First-principles data

Zr(SO4)2 (P-3m1) was studied in r2SCAN, where its net magnetic moment equals 0.00 μB per atom.
Sc₅Pt₂Sb (I4/mcm) was studied in r2SCAN, where its net magnetic moment equals 0.00 μB per atom.
YAgPo₂ (P3m1) was studied in HSE06, where its net magnetic moment equals 0.00 μB per atom.
NaLiZnBr₄ (Pc) was studied in r2SCAN+rVV10, where its net magnetic moment equals 0.00 μB per atom.
Within r2SCAN, antiperovskite Sc₃InB (Pm3̄m) is found to have a net magnetic moment of 0.00 μB per atom.
Within r2SCAN, AlCrO₃ (R3c) is found to have a net magnetic moment of 0.60 μB per atom.
Within PBE, CsPd₄P₂ (Cmmm) is found to have a net magnetic moment of 0.00 μB per atom.
Within r2SCAN, CaMgCd (Amm2) is found to have a net magnetic moment of 0.00 μB per atom.
Within r2SCAN, K₇AuC₅₈ (P2/m) is found to have a net magnetic moment of 0.00 μB per atom.
Rh₃TlBi₂ (P6/mmm) was studied in r2SCAN+rVV10, where its net magnetic moment equals 0.00 μB per atom.
PdO2 (R-3m) was studied in PBE, where its net magnetic moment equals 0.00 μB per atom.
HgCdTe₂ (Ibam) was studied in r2SCAN+rVV10, where its net magnetic moment equals 0.00 μB per atom.
ThTiGeO6 (Cm) was studied in r2SCAN+rVV10, where its net magnetic moment equals 0.00 μB per atom.
CsOH (Pnma) was studied in r2SCAN, where its net magnetic moment equals 0.00 μB per atom.
Sr₃TiNb₂O₁₀ (Cmcm) was studied in r2SCAN, where its net magnetic moment equals 0.00 μB per atom.
Tl₂(C₃H₆)(B₁₂H₁₂) (P3) was studied in r2SCAN+rVV10, where its net magnetic moment equals 0.00 μB per atom.
Th3Ru (C2/m) was studied in r2SCAN, where its net magnetic moment equals 0.00 μB per atom.
Within r2SCAN, Mg₂Pd₄SnSi (R3̄m) is found to have a net magnetic moment of 0.00 μB per atom.
Within r2SCAN, KTlAl₂Te₄ (Cc) is found to have a net magnetic moment of 0.00 μB per atom.
Within r2SCAN, BaTeF₆ (Pm) is found to have a net magnetic moment of 0.00 μB per atom.
CsGa₂SbSe₂ (P4̄m2) was studied in r2SCAN+rVV10, where its net magnetic moment equals 0.00 μB per atom.
Li2AuPSe4 (I-4) was studied in r2SCAN, where its net magnetic moment equals 0.00 μB per atom.
Within r2SCAN+rVV10, K₂PtAt₆ (Fm3̄m) is found to have a net magnetic moment of 0.00 μB per atom.
NaBaCo2O4 (I-4) was studied in r2SCAN+U, where its net magnetic moment equals 0.12 μB per atom.
Ag₂ZnSiO₄ (P4₂/nnm) was studied in r2SCAN, where its net magnetic moment equals 0.00 μB per atom.
K₅Na₅Ga₂O₈ (Cm) was studied in r2SCAN, where its net magnetic moment equals 0.00 μB per atom.
Within PBE, Nb₃Be₂ (P4/mbm) is found to have a net magnetic moment of 0.00 μB per atom.
Rb₂SiTe₃ (C2/m) was studied in r2SCAN+rVV10, where its net magnetic moment equals 0.00 μB per atom.
CuCl (P4₂/ncm) was studied in r2SCAN, where its net magnetic moment equals 0.00 μB per atom.
Within r2SCAN, KPd₃B (P6/mmm) is found to have a net magnetic moment of 0.00 μB per atom.
Li₅Al₆H₄ (R3̄m) was studied in r2SCAN, where its net magnetic moment equals 0.00 μB per atom.
Within HSE06, ThO(OH)Cl (P3m1) is found to have a net magnetic moment of 0.00 μB per atom.